r2SCAN-D4//ωB97X-D3(BJ) run on gas-phase ion-pair formation e⁻ + PdCp(OH) → PdCp⁺ + OH⁻ + e⁻ (remark: not checked against measurements; a ground state's spin is unsure) finished: 0 K thermochemical threshold energy = 8.16 eV
r2SCAN run on cubic molybdenum (Mo) [Im3̄m], isolated 1.37 nm thick (111) slab, 15-atomic-layer film with current flowing along [12̄1] at 300 K (remark: not checked against measurements) finished: ballistic conductance per unit width for a Fermi level shift of -0.2 eV = 10.8 G₀/nm, ballistic conductance per unit width for a Fermi level shift of -0.1 eV = 8.71 G₀/nm, ballistic conductance per unit width for a Fermi level shift of +0.1 eV = 7.54 G₀/nm, ballistic conductance per unit width for a Fermi level shift of +0.2 eV = 6.98 G₀/nm
HSE06 on r2SCAN+rVV10 geometries run on vacuum-separated HfO₂ (010) slab containing 6 cation planes and constructed from the non-centrosymmetric orthorhombic structure (space group Pca2_1), polar along c, each face carrying 1 HCl per 26 Å² surface cell (remark: this method missed its lab check; sensitive to the arrangement of H; the k-mesh can miss a band edge) finished: mean bulk-based ionization potential (IP) of the top and bottom surfaces = 9.32 eV
HSE06 run on h-boron nitride [P6₃/mmc], F in an interstitial position (remark: a lower state may be missing; this method missed its lab check on levels) finished: zero-phonon transition energy for electron capture by the q = 0 defect = 4.65 eV, E_rel (e⁻ capture at q = 0) = 0.89 eV, average phonon energy for electron capture in charge state 0 = 117 meV, classical barrier for electron capture by multiphonon emission at a center of charge 0 = 3.99 eV, PL peak position for radiative electron capture by the 0 charge state = 3.76 eV, PL FWHM (300 K, electron capture, initial charge 0) = 0.77 eV
transition-state theory on optB88-vdW//r2SCAN+rVV10 run on Si(100)-(2×1), with one H on each dimer atom, carrying the product of Si-H* + RuCpEt(CO)2 → Si-RuEt(CO)2* + CpH, reaction RuEt(CO)2* + H2 → RuH(CO)2* + C2H6 (with further changes of bonds), 1.18 nm² periodic slab, gas held at 10 Pa (remark: not checked against measurements; a lower path may exist; other bonds change too) finished: lg(k_rev/s⁻¹), T = 250 °C = 3.7
ωB97M-V//ωB97X-D3(BJ) run on gas-phase dissociative electron attachment e⁻ + Te(OEt)2 → Te(OEt) + OEt⁻ (remark: not checked against measurements) finished: 0 K thermochemical threshold energy = 0.75 eV
r2SCAN+rVV10 run on monoclinic (P21/c) HfO2 with Sr on 9.38% of the cation sites and compensating vacancies on 4.69% of the O sites, stress-free, one quasi-random Hf29Sr3O61 cell (remark: not checked against measurements; the polar phase is strongly distorted) finished: energy above the polar orthorhombic phase (Pca2_1) = -44.5 meV per formula unit
transition-state theory on rev-vdW-DF2//r2SCAN+rVV10 (no better than guessing on published processes) run on clean Ru(0001) compared with amorphous SiO₂ with an OH density of 4.1 nm⁻², initial uptake of RuO4 after the inhibitor 1,2,4-triazole (100 Pa; a full layer wherever it stays), precursor partial pressure 10 Pa (remark: this method missed its lab check on sticking probabilities; first steps on ideal surfaces, not a film's selectivity; one patch of a glass that a learned potential made; the limits are for a further step that takes 1 s or no time; the slab has a lower form; this approach missed its lab check on selectivity; uptake on Ru(0001) may be too high) finished: lower bound on log10(r_uptake on Ru(0001) / r_uptake on SiO₂) at 150 °C = 12.2, lower bound on log10(r_uptake on Ru(0001) / r_uptake on SiO₂) at 250 °C = 10.7, lower bound on log10(r_uptake on Ru(0001) / r_uptake on SiO₂) at 350 °C = 9.6, upper limit of log10 of the uptake rate on Ru(0001) over that on SiO₂ at 150 °C = 24.7, upper limit of log10 of the uptake rate on Ru(0001) over that on SiO₂ at 250 °C = 23.1, upper limit of log10 of the uptake rate on Ru(0001) over that on SiO₂ at 350 °C = 21.9
HSE06+rVV10 on r2SCAN+rVV10 geometries run on one Sb atom on free-standing monolayer 1H-MoS2 with three empty S columns about one ring (remark: not checked against measurements; leaving the opening costs more) finished: out-of-plane migration barrier through the layer from the landing site = 0.73 eV
HSE06-D3(BJ)//r2SCAN+rVV10 run on a-Al₂O₃ with an OH site density of 7.2 sites/nm², reaction O-H* + SiHCl3 → O-SiCl3* + H2, 1.11 nm² supercell (remark: not checked against measurements; one patch of a glass that a learned potential made; other bonds change too; the slab has a lower form) finished: reaction energy from the separated reactants to the adsorbed products = -1.41 eV, ΔEr for non-interacting reactants going to non-interacting products = -1.38 eV, gaseous product desorption energy = 0.04 eV
r2SCAN-D4/SMD//B3LYP-D4 run on Ge-O bond breaking by HF₂⁻(aq) in GeO₂ modeled as a GeCl₃-OGeH₃ cluster, 3 additional explicit water molecules, 1 M etchant, associative mechanism (remark: this method missed its lab check) finished: ΔG_TS4 relative to the sum of the isolated reactants (Ge-O scission, T = 25 °C) = 17.2 kJ/mol, relative free energy of the product complex (PC) at 25 °C, with the sum of the isolated reactants set to zero = -31.1 kJ/mol
rev-vdW-DF2 run on CH₃C(CH)N(ads) on Al₃Ta(110) with Al termination finished: sum of net atomic Bader charges over the adsorbate = -2.35 e, work function shift on adsorption at 1 adsorbate per 1.4 nm² = -0.28 eV, highest-frequency harmonic mode of the adsorbate = 3043 cm⁻¹
RPBE run on interstitial H at the coincidence interface of C54 TiSi2(001) with Ta-terminated WC-type TaN(0001), area per solute 1.38 nm², commensurate at 7:19 surface cells, twist angle of 4.2°, in-plane strains of -1.2% and -1.8% in TaN, lattice axes labelled a < b < c (remark: the same calculation in r2SCAN missed its lab check; an idealized interface, with no sites tried inside the TaN; the conductor would break within itself first) finished: Rice-Wang embrittlement energy per solute atom, signed negative for embrittlers and positive for cohesion enhancers, solute ending up on the TaN fracture surface = -1.20 eV
detailed balance with unit sticking on optB88-vdW//rev-vdW-DF2 run on CH₄(ads) on Pt(111) (remark: the same calculation in rev-vdW-DF2 missed its lab check on binding energies) finished: log10(kd/s⁻¹) for desorption at 200 °C = 11.0, log10(kd/s⁻¹) for desorption at 300 °C = 11.1, log10(kd/s⁻¹) for desorption at 400 °C = 11.2
r2SCAN run on cubic cobalt disilicide (CoSi₂) [Fm3̄m], fluorite-type structure, in uniaxial strain normal to (110), lateral lattice held (remark: past the first instability in r2SCAN) finished: relative change in volume ΔV/V0 under 15% tensile strain = 15.0 %, relative change in volume ΔV/V0 under 18% tensile strain = 18.0 %, relative change in volume ΔV/V0 under 21% tensile strain = 21.0 %, relative change in volume ΔV/V0 under 24% tensile strain = 24.0 %, relative change in volume ΔV/V0 under 27% tensile strain = 27.0 %, relative change in volume ΔV/V0 under 30% tensile strain = 30.0 %
r2SCAN+rVV10 on r2SCAN geometries run on an extra Na atom in organosilicate glass (SiCOH) with two methyl groups to three Si, charge 0, mean over cells' lowest sites (remark: not checked against measurements; the glass is a bond-switching model; charge or spin leaves the guest in some cells) finished: formation energy with μ_Na = E(bulk Na) = 0.79 eV, formation energy with μ_Na set to the energy of an isolated Na atom = -0.34 eV
r2SCAN on r2SCAN+rVV10 geometries run on bare NiAl(110) surface, surface Ni atom (bonded to 6 Al and 4 Ni, and to W of the adsorbate; 0.1 Å below the adsorbate-free surface's top heavy atom) beside reacted W(CO)6 (split into C5O5W (on Al and Ni) and CO (on Ni)), adsorption density 1.08 nm⁻² (remark: other products may be lower) finished: Bader atomic charge q(Ni) in the electronic ground state = -1.70 e, final-state Bader charge of Ni, including the core-hole charge = -0.88 e
r2SCAN run on TaN(001)/a-Al₂O₃/TaN(001) stack, N atom (bonded to 5 Ta at 2.18 to 2.29 Å; in the electrode's outer plane) in a stack (remark: one small model of the interface; the stack has a lower, rebuilt form) finished: net atomic charge of N from Bader analysis of the ground state = -1.77 e
PW6B95-D3(BJ)//ωB97X-D3(BJ) run on the gas-phase reaction Hf(CH3O)3Cp + Si(OH)(CH3)(OSiH3)2 → Hf(OSi(CH3)(OSiH3)2)(CH3O)2Cp + CH3OH, second reactant: a molecular model of a silanol beside a methyl; surface modeled: a low-k organosilicate (remark: not checked against measurements) finished: ΔHr(T = 298 K) = -42.0 kJ/mol
HSE06 run on zinc oxide (ZnO), Zn vacancy defect, charge 0, spin 1, about Cs symmetry, nucleus: Zn with 4 O at 1.94 to 2.00 Å, 2.0 Å from the atom with the most spin, mean of 2 alike, the higher in isotropic coupling's size of 2 such (remark: the isotropic part lacks core polarization) finished: isotropic hyperfine coupling constant of ⁶⁷Zn = -9.82 MHz, Zn-67 anisotropic HFCC A_dip (A∥ = A_iso + 2A_dip) = -0.95 MHz
optB88-vdW//r2SCAN+rVV10 run on bare Co(0001) surface, reaction butanal → C4H7O* + H* (by C-H scission), 0.84 nm² supercell (remark: not checked against measurements) finished: reaction energy from the separated reactants to the adsorbed products = -1.36 eV
transition-state theory on r2SCAN+rVV10 (no better than guessing on published processes) run on bare W(110) versus AlN(0001), with NH₂ on three in four of the top Al atoms and NH₃ on the rest, initial uptake of tetrakis(dimethylamido)hafnium after the inhibitor 3-hexyne (100 Pa; a full layer wherever it stays), precursor partial pressure 10 Pa (remark: this method missed its lab check on sticking probabilities; first steps on ideal surfaces, not a film's selectivity; this approach missed its lab check on selectivity; uptake on W(110) is rough) finished: orders of magnitude by which uptake on W(110) is faster than on AlN at 150 °C = -13.8, orders of magnitude by which uptake on W(110) is faster than on AlN at 250 °C = -11.7, orders of magnitude by which uptake on W(110) is faster than on AlN at 350 °C = -10.2
PBEsol run on cubic boron arsenide, substitutional W impurity at the B site, -1 charge state, W relaxes to an interstitial-like position next to the vacated site (remark: rough, as its electronic state depends on the k-points; sensitive to a small gap between the defect's levels) finished: W–As stretching force constant for the 7th nearest As among the neighbors of W and of its initial site = 1.6 eV/Å²
r2SCAN run on amorphous In-Ga-Zn oxide (In:Ga:Zn = 5:1:3), O atom (bonded to 1 Ga and 2 Zn; 2.74 Å from the defect) at interstitial H (charge -1; as H on metal; nearest metals Zn at 1.6 Å, Zn at 1.7 Å, Zn at 2.9 Å, In at 2.9 Å and Ga at 3.0 Å) (remark: such values missed their lab check; a learned potential made the glass; usually not the lowest form at this charge; the sign means little, as η is near 1) finished: NQCC C_Q for ¹⁷O = -4.64 MHz, EFG asymmetry parameter η = 0.97
r2SCAN run on interstitially incorporated Mn in amorphous SiO₂, total cell charge +3, mean over cells of the lowest-energy site (remark: a learned potential made the glass) finished: net Bader charge of Mn = 1.81 e, spin moment of the whole cell (N↑ − N↓) = 4 Bohr magnetons
scalar-relativistic r2SCAN run on neutral W atom interacting with a neutral Au atom in vacuum, positive sign corresponds to δ+ on Au, lowest electronic state obtained finished: dipole moment at a separation of 0.45 Å = -1.72 D, dipole moment at a separation of 0.5 Å = -1.95 D, dipole moment at a separation of 0.6 Å = -3.18 D, dipole moment at a separation of 0.7 Å = -2.15 D, dipole moment at a separation of 0.8 Å = -1.40 D, dipole moment at a separation of 0.9 Å = -1.13 D
ωB97M-V/C-PCM//B3LYP-D4 run on aqueous cleavage of the Si-C bond of Si(OH)3-C≡CH (a cluster model of a low-k film, as made or after a plasma) by OH⁻, 3 additional explicit water molecules, 1 M etchant, associative mechanism (remark: this method missed its lab check) finished: relative Gibbs energy of the pre-reactive complex (25 °C, separated reactants as zero) = -27.0 kJ/mol, free energy of TS1 (Si–O formation with H transfer) relative to the isolated reactants at 25 °C = 27.9 kJ/mol, Gibbs free energy of the intermediate (adduct) relative to the separated reactants at 25 °C = -7.4 kJ/mol, Gibbs energy at 25 °C of the second transition state, where the Si–C bond is cleaved and hydrogen is transferred, referenced to infinitely separated reactants = 9.4 kJ/mol, relative free energy of the product complex (PC) at 25 °C, with the sum of the isolated reactants set to zero = -66.0 kJ/mol
PBE0-D3(BJ)/SMD//B3LYP-D4 run on cleavage of the Si-N bond in Si(OH)F₂-NHSiH₃ (a Si3N4 model cluster) by aqueous F⁻, 3 extra explicit H2O, [etchant] = 1 M, associative alternative to the lowest pathway found (remark: this method missed its lab check; ωB97M-V's Si-N barriers are far below those from measured etch rates) finished: largest free energy barrier at 25 °C measured from the reactants or any preceding minimum = 56.0 kJ/mol
r2SCAN-D4/SMD//B3LYP-D4 run on reaction of H₃PO₄ with Y(OH)F(H₂O)–OY(OH)₂(H₂O) (model compound for Y₂O₃) that cleaves the Y–O linkage in aqueous solution, 3 additional explicit H₂O, etchant at 1 mol L⁻¹, path starting with binding of the new group at the metal center (remark: this method missed its lab check; in ωB97M-V/SMD it lies below a neighboring minimum, so is no barrier from that side; includes the metal's uptake of water; the metal may hold too few waters; forms with a further bridge, which can be much lower, were left out) finished: G(TS3, H transfer) − G(isolated reactants) at 25 °C = -154.9 kJ/mol
ωB97X-D3(BJ) run on gaseous GeH2Br2, name: dibromogermane finished: distance from the germanium centre to a ligand hydrogen atom = 1.524 angstrom, distance from the germanium centre to a ligand bromine atom = 2.283 angstrom, Br–Ge–Br angle = 108 deg, ∠Br–Ge–H = 108 deg, H–Ge–H angle = 115 deg
r2SCAN+rVV10 run on fluorinated rutile GeO2(110), with 5.6 terminal F and 5.6 bridging F per nm², etch step *GeF2 + HF(g) → *GeF2-F + H (on 1 O) (HF splitting its H-F bond), at a site with one Ge that starts bonded to O at 1.84, O at 1.84, O at 1.86, O at 1.86, F at 1.92 and F at 1.92 Å, 1.07 nm² cell (remark: other bonds change too; sensitive to the slab's thickness; charges from the smooth valence density) finished: q_Bader(reacting Ge) at the TS = 2.57 e, q_Bader(reacting O) at the TS = -1.29 e, q_Bader(reacting F) at the TS = -0.66 e, q_Bader(reacting H) at the TS = 0.70 e
optB88-vdW//rev-vdW-DF2 run on reaction HCOOH* → HCO* + OH* on Ru(10-15) precovered with 0.6 cymene per nm², 1.69 nm² cell, cymene: p-cymene (remark: the same calculation in rev-vdW-DF2 missed its lab check on clean surfaces' barriers; the search may have missed a lower arrangement of the layer; any barrier to entering the layer is left out) finished: apparent activation energy relative to the gas-phase reactant = -0.97 eV